Calculated properties

formula  system  theory  remark  result
dried amorphous SiO$_{2}$ surface exposing strained Si sites (free OH density 1.4 nm⁻²)  reaction SiH4 → SiH3* + H* (opening one of the surface's Si-O bonds), surface cell area 1.45 nm², p = 10 Pa  transition-state theory on optB88-vdW//r²SCAN+rVV10  r2SCAN+rVV10 missed its lab check on sticking probabilities; one patch of a glass that a learned potential made; the slab has a lower form  Arrhenius activation energy of the reaction from the adsorbed state at 250 °C 0.45 eV; log10(k/s⁻¹) from the adsorbed state at 250 °C 6.6; log10 of the backward rate constant (s⁻¹) at 250 °C -1.7; lg(r$_{f}$ / s⁻¹) per site, reverse reaction excluded, T = 250 °C 0.3
amorphous Si3N4 with 4.3 F and 4.3 NH per nm²  reaction N-H* + MoF6 → N-MoF5* + HF, 1.16 nm² cell, gas at 10 Pa  transition-state theory on rev-vdW-DF2//r²SCAN+rVV10  this method missed its lab check on sticking probabilities; its edge-sharing tetrahedra may be unusually reactive; one patch of a glass that a learned potential made; the slab has a lower form; with estimated vibrations  Arrhenius activation energy of the reaction from the adsorbed state at 250 °C 0.82 eV; log10(k/s⁻¹) from the adsorbed state at 250 °C 5.6; log10 of the backward rate constant (s⁻¹) at 250 °C 4.2; log10 of the reaction probability per surface collision at 250 °C -10.1
bare Cu(111)  reaction HfCp(NMe2)3 → C11H22HfN3* + H* (by C-H scission; HfCp(NMe2)3 = (cyclopentadienyl)tris(dimethylamido)hafnium) at a full inhibitor layer of butanethiol (bound by BuSH → C4H9S* + ½ H2; 6.1 per nm²), less one molecule per cell,, 1.48 nm² cell, gas at 10 Pa  transition-state theory on optB88-vdW//r²SCAN+rVV10  not checked against measurements; a surface atom is drawn up, over an unknown barrier; an unconfirmed saddle; with estimated vibrations  Arrhenius activation energy of the reaction from the adsorbed state at 250 °C 2.31 eV; log10(k/s⁻¹) from the adsorbed state at 250 °C -9.5; log10 of the reaction probability per surface collision at 250 °C -20.2
a-HfO$_{2}$ slab with 6.7 surface OH per nm²  reaction Hf(NEtMe)4 → HfC12H32N4(H)* (in which the surface's O-H bond parts, with what it took from the surface in brackets; Hf(NEtMe)4 = tetrakis(ethylmethylamido)hafnium) at a full inhibitor layer of butanethiol (bound by BuSH + OH* → C4H9S* + H2O; 3.3 per nm²), surface cell area 1.19 nm², p = 10 Pa  transition-state theory on HSE06-D3(BJ)//r²SCAN+rVV10  not checked against measurements; from a constrained structure, not a true saddle; one patch of a glass that a learned potential made; the top may be a constrained point on the way into the layer; with estimated vibrations  Arrhenius activation energy of the reaction from the adsorbed state at 250 °C 0.57 eV; log10(k/s⁻¹) from the adsorbed state at 250 °C 3.9; log10 of the backward rate constant (s⁻¹) at 250 °C 2.0; lg(r$_{f}$ / s⁻¹) per site, reverse reaction excluded, T = 250 °C -5.0
bare Ru(0001)  reaction HfCp(NMe2)3 → C11H22HfN3* + H* (by C-H scission; HfCp(NMe2)3 = (cyclopentadienyl)tris(dimethylamido)hafnium) at a full inhibitor layer of ethanethiol (bound by EtSH → C2H5S* + ½ H2; 6.3 per nm²), less one molecule per cell,, 1.57 nm² cell, gas at 10 Pa  transition-state theory on r²SCAN+rVV10  not checked against measurements; an unconfirmed saddle; the inhibitors move aside, over an unknown barrier; with estimated vibrations  Arrhenius activation energy of the reaction from the adsorbed state at 250 °C 1.83 eV; log10 A (s⁻¹), reaction from the adsorbed state, 250 °C 8.4; log10(k/s⁻¹) from the adsorbed state at 250 °C -9.2; log10 of the reaction probability per surface collision at 250 °C -22.0
clean W(110) surface  reaction HfCp(NMe2)3 → C11H22HfN3* + H* (by C-H scission; HfCp(NMe2)3 = (cyclopentadienyl)tris(dimethylamido)hafnium) at a full inhibitor layer of butylamine (bound by BuNH2 → C4H10N* + ½ H2; 6.1 per nm²), surface cell area 1.48 nm², p = 10 Pa  transition-state theory on r²SCAN+rVV10  not checked against measurements; from a constrained structure, not a true saddle; the inhibitors move aside, over an unknown barrier; with estimated vibrations  Arrhenius activation energy of the reaction from the adsorbed state at 250 °C 7.55 eV; log10 A (s⁻¹), reaction from the adsorbed state, 250 °C 8.2; log10(k/s⁻¹) from the adsorbed state at 250 °C -64.5; log10 of the reaction probability per surface collision at 250 °C -78.7
amorphous Al2O3 with 7.2 OH per nm²  reaction [C6H6N]* + WCl5 → Cl* + [C6H6N]WCl4 at a full inhibitor layer of aniline (bound by aniline + OH* → C6H6N* + H2O; 4.5 per nm²), 1.11 nm² cell, gas at 10 Pa  transition-state theory on r²SCAN+rVV10  not checked against measurements; one patch of a glass that a learned potential made; the slab has a lower form; the top may be a constrained point on the way into the layer; with estimated vibrations  Arrhenius activation energy of the reaction from the adsorbed state at 400 °C 2.40 eV; log10 A (s⁻¹), reaction from the adsorbed state, 400 °C 11.8; log10(k/s⁻¹) from the adsorbed state at 400 °C -6.1; log10 of the backward rate constant (s⁻¹) at 400 °C -7.4; log10 of the reaction probability per surface collision at 400 °C -20.6